Computed values

GaN(0001) surface with 3/4 ML OH and 1/4 ML H2O atop Ga, after substitution of Br for 5.7 OH per nm², 1.05 nm² cell / r2SCAN+rVV10 (remark: a rebuilt layer, which a real surface needn't reach; the polar slab has an unscreened field; the starting surface has a lower form) / mean net atomic charge (Bader) of added Br with 1 Ga neighbours: -0.54 e / mean Br-Ga bond distance for added Br coordinated to 1 Ga: 2.331 Å
previously adsorbate-free (110) face of rutile-structure TiO2 loaded with 0.9 HCl per square nanometer, 1.15 nm² cell / r2SCAN+rVV10 (remark: sensitive to the slab's thickness) / mean net atomic charge (Bader) of added H with 1 O neighbours: 0.62 e / mean H-O bond distance for added H coordinated to 1 O: 0.971 Å
rearranged form of bare β-Si3N4(0001), after replacing 2 N by 3 O at 5.3 places per nm², 1.50 nm² cell / r2SCAN+rVV10 (remark: a rebuilt layer, which a real surface needn't reach; the slab may be too thin) / mean net atomic charge (Bader) of added O with 2 Si neighbours: -1.67 e / mean O-Si bond distance for added O coordinated to 2 Si: 1.633 Å
Ru(0001) surface carrying 5.3 adsorbed bromine atoms per nm², with no termination before adsorption, 0.76 nm² cell / r2SCAN+rVV10 / ⟨Q_Bader⟩ for added Br bound to 3 Ru at an fcc site: -0.38 e / average d(Br–Ru) (added Br at fcc site, bound to 3 Ru): 2.607 Å
initially bare Mo(100), after adsorbing 10.1 N per nm², 0.79 nm² cell / r2SCAN+rVV10 (remark: a rebuilt layer, which a real surface needn't reach; r2SCAN+rVV10's magnetism here may be an artefact) / mean net atomic charge (Bader) of added N with 5 Mo neighbours: -1.46 e / mean N-Mo bond distance for added N coordinated to 5 Mo: 2.203 Å
fluorinated w-ZnO(0001) slab (bridging F: 5.6 nm⁻²) with 1.8 HF nm⁻² adsorbed, 1.08 nm² cell / r2SCAN+rVV10 (remark: a rebuilt layer, which a real surface needn't reach; the polar slab has an unscreened field) / mean net atomic charge (Bader) of added H with 1 O neighbours: 0.58 e / mean H-O bond distance for added H coordinated to 1 O: 0.962 Å
Ni(111) surface carrying 19.2 adsorbed hydrogen atoms per nm², with no termination before adsorption, 0.62 nm² cell / r2SCAN+rVV10 / ⟨Q_Bader⟩ for added H bound to 3 Ni at an fcc site: -0.23 e / average d(H–Ni) (added H at fcc site, bound to 3 Ni): 1.657 Å
Si0.5Ge0.5(100)-2×1 with one Cl per dimer atom, post-replacement of 4.9 Cl/nm² with F, 1.23 nm² cell / r2SCAN+rVV10 (remark: a rebuilt layer, which a real surface needn't reach; one random arrangement of the alloy) / mean net atomic charge (Bader) of added F with 1 Si neighbours: -0.87 e / mean F-Si bond distance for added F coordinated to 1 Si: 1.585 Å
OH-terminated a-SiO2 (rearranged) after substitution of Cl for 1.4 OH per nm², 1.45 nm² cell / r2SCAN+rVV10 (remark: one patch of a glass that a learned potential made) / mean net atomic charge (Bader) of added Cl with 1 Si neighbours: -0.78 e / mean Cl-Si bond distance for added Cl coordinated to 1 Si: 2.019 Å
HBr/m-HfO2(-111) at a coverage of 1.5 HBr per nm², starting from the clean surface, 1.31 nm² cell / r2SCAN+rVV10 / mean net atomic charge (Bader) of added Br with 1 Hf neighbours: -0.69 e / mean Br-Hf bond distance for added Br coordinated to 1 Hf: 2.730 Å
originally bare (010) face of alpha-MoO3 after uptake of 10.8 HF molecules per square nanometer, 1.29 nm² cell / r2SCAN+rVV10 (remark: a rebuilt layer, which a real surface needn't reach; the slab may be too thin) / mean net atomic charge (Bader) of added H with 1 O neighbours: 0.66 e / mean H-O bond distance for added H coordinated to 1 O: 0.991 Å
AlN(10-10), with one NH2 on each top Al and one H on each top N, after replacing 2.2 NH2 per nm² by F, 0.93 nm² cell / r2SCAN+rVV10 / mean net atomic charge (Bader) of added F with 1 Al neighbours: -0.90 e / mean F-Al bond distance for added F coordinated to 1 Al: 1.689 Å
rearranged configuration of a-Al2O3 with surface OH after HCl adsorption at 3.6 molecules/nm², 1.11 nm² cell / r2SCAN+rVV10 (remark: a rebuilt layer, which a real surface needn't reach; one patch of a glass that a learned potential made) / mean net atomic charge (Bader) of added H with 1 O neighbours: 0.62 e / mean H-O bond distance for added H coordinated to 1 O: 0.979 Å
initially bare Cu(110), after adsorbing 1.4 N per nm², 0.72 nm² cell / r2SCAN+rVV10 / mean net atomic charge (Bader) of added N with 5 Cu neighbours: -1.16 e / mean N-Cu bond distance for added N coordinated to 5 Cu: 1.986 Å
rearranged fluorinated β-Ga2O3(010) (terminal F and μ-F) + 0.7 adsorbed HF/nm², 1.37 nm² cell / r2SCAN+rVV10 (remark: a rebuilt layer, which a real surface needn't reach) / mean net atomic charge (Bader) of added H with 1 O neighbours: 0.66 e / mean H-O bond distance for added H coordinated to 1 O: 0.984 Å
Si(110):H, one H on each top Si atom, after substituting Cl for 0.8 H per nm², 1.25 nm² cell / r2SCAN+rVV10 / mean net atomic charge (Bader) of added Cl with 1 Si neighbours: -0.78 e / mean Cl-Si bond distance for added Cl coordinated to 1 Si: 2.092 Å